amorphous SiO2 with 4.1 OH per nm², reaction O-H* + Si3H8 → O-SiH(SiH3)2* + H2, 1.45 nm² cell, gas at 10 Pa | transition-state theory on r²SCAN+rVV10 (remark: not checked against measurements; one patch of a glass that a learned potential made; the slab has a lower form) | lg(A/s⁻¹), desorption of the gaseous product, T = 250 °C 12.1 | log10 k_des (k_des in s⁻¹) for the gaseous product at 250 °C 12.5